When the reaction La-O-H* + HfCl4 → La-O-HfCl3* + HCl (next cycle's ligand exchange; following O-H* + LaCp3 → O-La(C5H5)2* + CpH and then O-La(C5H5)2* + H2O → O-La(C5H5)(OH)* + CpH and then O-La(C5H5)(OH)* + H2O → O-La(OH)2* + CpH; the grafted La is bonded to two O and two OH of the surface) on α-cristobalite SiO₂(101) with 4.9 Q3 silanols (single Si-OH) per nm² (lateral cell area of 1.63 nm²) is calculated with r2SCAN+rVV10 (remark: other bonds change too; the reference surface relaxed to a lower form), the Bader charge of the reacting O atom at the transition state is -1.23 e, the Bader charge of the reacting H atom at the transition state is 0.41 e, the Bader charge of the reacting Hf atom at the transition state is 2.44 e and the Bader charge of the reacting Cl atom at the transition state is -0.41 e.